DFT results

- CSe2 (Pa-3), at 6 GPa: vdW-DF2 mh* (harmonic average over directions) 0.726 m_0
- Al4GaN4As (I-4m2), +3% uniaxial strain along [001]: MVS D(E) averaged from about 0.2 eV below to about 0.2 eV above EF 0.098 states/eV per atom
- NaTe3 (C2/m, no. 12): r2SCAN (remark: doubtful: it includes the strain energy of another functional's geometry) E_f -0.38 eV/atom [experiment: NaTe3 (P-3c1): formation enthalpy = -50.3 kcal/mol (298 K)]
- Fe5Zn (Cmmm): r2SCAN (remark: doubtful: the average over energy may be far from the value at the Fermi level itself, and can even change the other way) D(E) averaged from about 0.2 eV below to about 0.2 eV above EF 0.479 states/eV per atom